Simulation summary

When AgIn5S8 (F-43m, no. 216) is calculated with PBEsol, the lattice constant a is 10.81 Å.
We ran PBEsol on Cu replacing Co (6-fold site) in Ti4Co7Ge6 (Im-3m, no. 229) (1 in 14) and found that its lattice constant a is 7.601 Å, its mean distance from the doped site to its 6 nearest neighbours is 2.422 Å and its change in volume per atom is 1.246 %.
We ran PBE on S replacing N (site 1 of 6) in ScGaAlN3 (P3m1, no. 156) (16.7% S) and found that its lattice constant a is 3.357 Å, its lattice constant c is 16.84 Å, its mean distance from the doped site to its 4 nearest neighbours is 2.382 Å and its change in volume per atom is 11.06 %.
We ran PBE on Hf2CS (R-3m) and found that its lattice constant a is 3.407 Å and its lattice constant c is 18.04 Å.